Simulation summary

We ran PET-MAD-S 1.6+D3(BJ) (machine-learned potential) on Ga2Te5 [Cmc2_1, No. 36] (+1.6% uniaxial strain along [100]) and found that its E(ε) − E(0) is 1.384 meV per atom and its stress along the uniaxial loading direction (positive for tension) is 0.848 GPa.
We ran PET-OMAD-S+D3(BJ) (machine-learned potential) on In2Al4As3P3 [P3m1, No. 156] and found that its bulk modulus K is 74 GPa.
We ran r²SCAN+D3(BJ) on SnPt3Se8 [P-3m1] and found that its density of states N(E) averaged over approximately EF ± 0.4 eV is 0.143 states/eV per atom.
We ran PET-OMat-S (machine-learned potential) on MgZnBiSbN4 [Pc, No. 7] (+1% biaxial strain in the (001) plane) and found that its atomic volume is 15.3 A^3/atom.
We ran DFT (PBEsol) on MnRh2Al4 [R-3m, No. 166] (on the lattice of MnCo2Al4) and found that its mean nearest-neighbor separation is 2.412 Å and its average of the 11 shortest interatomic distances from the Rh site is 2.552 Å.
We ran r2SCAN meta-GGA on LaHfSbO6 [P312, No. 149] (-1% biaxial strain in the (11-20) plane) and found that its strain perpendicular to the (11-20) plane is 0.907 %.
When PbTi4O9 [C2, No. 5] is calculated with r2SCAN meta-GGA, the bulk modulus K is 86 GPa.
When Zr6CSn [R-3, No. 148] is calculated with r2SCAN meta-GGA, the bulk modulus K is 109 GPa.
When NaSnF2Br [P2_1/m, No. 11] is calculated with DFT (PBEsol), the E_f is -2.06 eV per atom.
When TaWS5 [C2/c, No. 15] (at 4.5 GPa) is calculated with r2SCAN meta-GGA, the atomic volume is 20.5 A^3/atom.
We ran DFT (PBEsol) on Pd10InHgSe2 [I4/mmm] and found that its density of states N(E) averaged over approximately EF ± 0.4 eV is 0.362 states/eV per atom.
We ran SevenNet-0 (machine-learned potential) on CsRb2IrO4 [I-4m2, No. 119] and found that its stiffness matrix element C44 is 7.35 GPa, its ν (Hill average) is 0.312, its polycrystalline P-wave velocity is 2.786 km/s, its polycrystalline shear wave velocity is 1.455 km/s and its elastic Debye temperature θD is 172.1 K.
When Sr2Fe2OSe2F2 [I4/mmm, No. 139] (no spin) is calculated with DFT (PBEsol), the atomic volume is 15.1 A^3/atom.
We ran DFT (PBEsol) on Al5Ga3P4As4 [P1, No. 1] (-1.5% uniaxial strain along [100]) and found that its maximum first-shell bond length around arsenic is 2.716 Å and its average lateral strain is 0.644 %.
When Cr3PtN [P-4m2, No. 115] is calculated with PBEsol+DMFT, the largest persistent d-electron local moment in the paramagnet is 0.894 μ_B, the largest instantaneous d-shell magnetic moment is 2.235 μ_B and the quasiparticle mass enhancement is 1.829.
When vacancy-ordered double perovskite Cs2PtBr6 [Fm-3m, No. 225] is calculated with DFT (PBEsol), the bulk modulus K is 11 GPa.
We ran SevenNet-l3i5 (machine-learned potential) on BaCu2Al [R-3m, No. 166] and found that its bulk modulus K is 50 GPa.
We ran r²SCAN-L on PtCuF4 [Immm, No. 71] and found that its magnetic moment is 0.09 Bohr magnetons per atom.
When ScCr4C4 [I4/m, No. 87] is calculated with SevenNet-0 (machine-learned potential) (remark: without LO-TO splitting), the highest optical phonon frequency at Γ is 682 cm-1.
We ran r2SCAN meta-GGA on CsLaCdS3 [Cmcm, No. 63] and found that its atomic volume is 31.5 A^3/atom.
When Sc3NiZn2 [P-3m1] is calculated with PET-MAD-S 1.6 (machine-learned potential), the atomic volume is 17.4 A^3/atom.
We ran TASK on InGa4P2As3 [Imm2] and found that its calculated Eg (direct) is 1.630 eV.
We ran PBEsol+SOC on Co2IrNi3Ga2 [P-4m2, No. 115] and found that its magnetic moment is 0.52 Bohr magnetons per atom.
When C6H2Br2N2O [P2_12_12_1, No. 19] is calculated with DFT-LDA, the calculated electronic band gap is 1.81 eV.